Calculated properties

monoclinic Pb$_{2}$HgSnBr$_{8}$ in No. 10 by r2SCAN+rVV10 → nearest neighbours (Hg–Br) 2.81 Å, nearest neighbours (Sn–Br) 2.95 Å, nearest neighbours (Pb–Br) 3.00 Å
triclinic C$_{18}$H$_{30}$F$_{2}$O$_{2}$P$_{2}$ in No. 2 by r2SCAN+rVV10 → nearest neighbours (H–O) 0.98 Å, nearest neighbours (C–H) 1.09 Å, nearest neighbours (C–F) 1.35 Å, nearest neighbours (C–O) 1.35 Å, nearest neighbours (C–C) 1.39 Å, nearest neighbours (C–P) 1.83 Å